First-principles data

triclinic S₅SeSn₄Te₂ (P1, triclinic), fixed Pt₄SeS₅Te₂ cell by r²SCAN+D3(BJ) => avg. NN distance rNN 2.575 Å, average nearest-neighbor distance at the 6-coordinate Sn site 2.611 Å
stannite Cu₂GeHgS₄, -3% biaxial strain parallel to (110), zero out-of-plane strain by HSE => avg. NN distance rNN 2.264 Å, minimum distance from Hg to its nearest neighbors 2.512 Å, longest center-to-vertex distance in the Hg coordination polyhedron 2.520 Å